Simulation summary

| compound | symmetry | case | method | remark | result | experiment |
|---|---|---|---|---|---|---|
| ordered Sn₀.₅Si₀.₁₂₅Ge₀.₃₇₅ | #25 | - | DFT (r2SCAN) | - | lattice constant a 4.291 Å; lattice constant b 4.300 Å; lattice constant c 12.28 Å; density 5.284 g/cm³; mean distance to the nearest neighbour 2.608 Å | - |
| BaCoNiP2 | I-4m2 | - | hybrid DFT (HSE06) | - | volume 18.1 Å³/atom | - |
| MgZrIrIn | #216 | - | DFT (LDA) | - | formation energy -0.55 eV/atom | - |
| NbW₂Mo | #216 | - | DFT (r2SCAN) | doubtful | density of states within about 0.2 eV of the Fermi level 0.392 states/eV per atom | - |
| MgTe | R-3m | -1% uniaxial strain along [11-20] | r²SCAN+D3(BJ) | - | lowest optical phonon at the zone centre (negative if imaginary) 63.57 cm⁻¹ | - |
| Ca₂AgY | #99 | - | DFT-PBEsol | - | density of states within about 0.2 eV of the Fermi level 1.108 states/eV per atom; mean Fermi velocity 2.469 10⁵ m/s; shear modulus (Hill average) 17.72 GPa; Young's modulus (Hill average) 44.73 GPa; elastic constant C11 58.29 GPa; elastic constant C12 17.70 GPa | - |
| alpha-elemental tin | #227 | - | DFT-PBEsol | - | mean lattice thermal conductivity at 300 K 19.09 W/(m K); mean lattice thermal conductivity at 300 K with a single isotope of each element 20.05 W/(m K) | Sn (tetragonal, I41/amd): thermal conductivity = 0.64 W/(cm K) (298 K) |
| TiPdGe | P-6m2 | - | DFT-PBEsol | - | elastic constant C13 93.02 GPa; elastic constant C33 226.7 GPa; elastic constant C44 60.63 GPa; Drude plasma energy (mean over directions) 3.679 eV; Drude plasma energy (in the basal plane) 2.611 eV; Drude plasma energy (along c) 5.194 eV | - |
| ordered Hf₀.₅Ti₀.₅GeO₄ | #82 | using the HfZrGe₂O₈ cell parameters | HSE12s | - | calculated smallest direct gap 4.524 eV | - |
| NbRh₂ | #63 | - | DFT (r2SCAN) | - | density of states within about 0.2 eV of the Fermi level 0.837 states/eV per atom | - |
| Y₆ZnGeN₈ | #111 | - | hybrid DFT (HSE06) | - | calculated band gap 1.48 eV | - |
| TiTaWCu | #216 | - | DFT-PBEsol | - | formation energy 0.03 eV/atom | - |
| La₂C₂N₄ClF | #6 | - | hybrid DFT (HSE06) | - | calculated smallest direct gap 4.843 eV | - |
| Zr₂W₃N₅ | #187 | using the Ti₂W₃N₅ cell parameters | SCAN | - | density of states within about 0.2 eV of the Fermi level 0.254 states/eV per atom | - |
| PtPbF₆ | #148 | - | optB88-vdW | - | volume 15.7 Å³/atom | - |
| Ga2AsPSe6Te2 | P1 | - | PET-MAD-S 1.6 (machine-learned potential) | doubtful: it relaxed to a cell whose proportions differ from the given one's by over 8% | volume 28.9 Å³/atom | - |